Computed values

| Crystal | Case | Method | Remark | Result |
|---|---|---|---|---|
| Ru (0001), bare | reaction [C4H10O3P]H* + Hf(NMe2)4 → [C4H10O3P]Hf(NMe2)3* + HNMe2 (Hf(NMe2)4 = tetrakis(dimethylamido)hafnium) at a full inhibitor layer of butylphosphonic acid (bound by BuPO3H2 → PC4H10O3* + ½ H2; 5.7 per nm²), less one molecule per cell,, 1.57 nm² cell, gas at 10 Pa | transition-state theory on r2SCAN+rVV10 | not checked against measurements; a chelated product may be lower; a product has no bond to the surface, and might desorb; the reference layer relaxed to a lower form; the separated products may be too high; with estimated vibrations | Arrhenius activation energy of desorption of the gaseous product (250 °C) 1.02 eV; log10 of the prefactor of desorption of the gaseous product in s⁻¹ (250 °C) 18.1; log10 of the rate constant of desorption of the gaseous product in s⁻¹ (250 °C) 8.3 |
| α-cristobalite SiO2(101) with 4.9 single silanols per nm² | C atom (in C9H22N3, which has no bond to the surface; bonded to H, N and 2 C; one of 2 alike) of reacted N,N'-diisopropyl-N'',N''-dimethylguanidine (turned into C9H22N3 (with H from the slab, with no bond to the surface)), coverage 0.61 per nm² | r2SCAN ΔSCF on r2SCAN+rVV10 geometries | its lab check passed, but had no case like this; other products may be lower | core-level C 1s binding energy (from the vacuum level of the adsorbate-free surface, calibrated to one measured line) 292.16 eV |
| the gas-phase reaction TiCl3(NHEt) → TiCl3 + NHEt | - | PBE0-D3(BJ) | not checked against measurements | bond dissociation enthalpy at 298 K 306.6 kJ/mol; reaction entropy at 298 K and 1 bar 171 J/(mol K) |
| SiMe2(NMe2)2 adsorbed on bare β-Ga2O3(010) | coverage 0.73 per nm², reacted: split into SiC4H12N (on Ga and O) and C2H6N (on Ga), 1 Si-N bond opened | ωB97M-V//r2SCAN+rVV10 | not checked against measurements; the surface is metastable, as it has a lower form; other products may be lower | reactive adsorption energy from the gas (negative if exothermic) -4.28 eV |
| bare Si(111), with adatoms and rest atoms (2×2) | etch step Cl2(g) → 2 Cl (each on 1 Si) (Cl2 breaking its Cl-Cl bond), 1.54 nm² cell | HSE06-D3(BJ)//r2SCAN+rVV10 | not checked against measurements | reaction energy (from the separated reactants to the product) -5.52 eV |
| breaking of the In-O bond in a cluster model of In$_2$O$_3$, In(OH)$_2$(H$_2$O)-OIn(OH)$_2$(H$_2$O), on reaction with OH⁻ in the aqueous phase | 3 further explicit waters, etchant at 1 mol/L, hydrolysis | ωB97M-V/C-PCM//B3LYP-D4 | this method missed its lab check; the change with temperature is unreliable; the metal has fewer neighbors than in many solids, so may react far more easily than its film; the metal may hold too few waters; ωB97M-V's barriers on metals are below measured ones; forms with a further bridge, which can be much lower, were left out | log10 of the Eyring rate per bond in s⁻¹ (80 °C, 1 mol/L of etchant) 9.0 |
| breaking of the Si-O bond in a cluster model of SiO$_2$, Si(OH)$_3$-OSiH$_3$, on reaction with HF$_2$⁻ in the aqueous phase | 2 further explicit waters, etchant at 1 mol/L, associative path | ωB97M-V/C-PCM//B3LYP-D4 | this method missed its lab check | Gibbs energy barrier at 25 °C (largest rise from the reactants or any minimum reached first) 40.7 kJ/mol; log10 of the Eyring rate per bond in s⁻¹ (25 °C, 1 mol/L of etchant) 5.7 |
| Sc_Al–V_N pair at the 180° domain wall lying in the (21$\bar{3}$0) plane of wurtzite AlN | an IDB* with a kink every 2½ cells, whose step moves those kinks, charge +1, defect at (0.333, 0.667, 0) and (0.333, 0.667, -0.5) of the non-polar parent's cell, one defect per 82 Å² of wall | LDA on r2SCAN+rVV10 geometries | not checked against measurements; uncorrected for its images' field, which can attract the wall | barrier for the wall to step through the defect (easier direction) 0.536 eV; barrier for the wall to step through the defect (harder direction) 0.560 eV; highest overall climb for the wall to pass the defect (easier direction) 1.320 eV; highest overall climb for the wall to pass the defect (harder direction) 1.472 eV |
| isolated F⁰–V⁰ atom pair | lowest electronic state found, the interaction energy over the bare nuclei's repulsion | scalar-relativistic r2SCAN | not checked against measurements; r2SCAN's free V atom has a configuration that isn't the lowest in CCSD(T) | screening function (1.3 Å apart) 0.000411; screening function (1.4 Å apart) -0.00112; screening function (1.5 Å apart) -0.00216 |
| elementary step H$_2$O* + I* → HI* + OH* on Co/Si-terminated CoSi(100) | - | harmonic transition-state theory on rev-vdW-DF2 | this method missed its lab check on barriers | log10 of the forward rate constant in s⁻¹ (200 °C, per site at unit coverages) 6.4; log10 of the forward rate constant in s⁻¹ (300 °C, per site at unit coverages) 7.5; log10 of the forward rate constant in s⁻¹ (400 °C, per site at unit coverages) 8.2; log10 of the backward rate constant in s⁻¹ (300 °C, per site at unit coverages) 12.3 |
| amorphous ternary oxide containing indium and gallium in a mole ratio of 3 to 1 | O atom (neighbours Ga at 1.89 Å (which has 4 O), In at 2.12 Å (5 O), In at 2.35 Å (7 O), In at 2.48 Å (6 O); 2.51 Å from the defect) at interstitial H (charge -1; as H on metal; nearest metals In at 1.8 Å, In at 1.9 Å, Ga at 2.8 Å, Ga at 3.2 Å and In at 3.5 Å) | LAK on r2SCAN geometries | such values missed their lab check; a learned potential made the glass; usually not the lowest form at this charge | quadrupole coupling C_Q of ¹⁷O 2.70 MHz; field-gradient asymmetry η 0.60 |
| amorphous HfO2 with 6.7 OH per nm² | O atom (bonded to H and C; donating an H bond to O) of intact adsorbed tBuCOOH, coverage 0.84 per nm² | PBEsol ΔSCF on r2SCAN+rVV10 geometries | its lab check passed, but had no case like this; one small patch, and a learned potential made the glass; at best metastable, as a reacted form is lower | core-level O 1s binding energy (from the vacuum level of the adsorbate-free surface, calibrated to one measured line) 538.02 eV; core-level O 1s binding-energy shift (relative to the substrate's own line) 3.51 eV |